Calculated properties

We ran r²SCAN on an O atom (bonded to 2 In and 2 Zn; 3.53 Å from the defect) at interstitial H (charge +1; as a hydroxyl; nearest metals In at 2.6 Å, In at 2.6 Å, In at 2.7 Å, Zn at 2.8 Å and Zn at 2.9 Å) in amorphous In-Zn oxide (In:Zn = 2:1) (remark: such values missed their lab check; a learned potential made the glass) and found that its C_Q(¹⁷O) is -2.58 MHz and its asymmetry parameter η of the electric field gradient tensor is 0.84.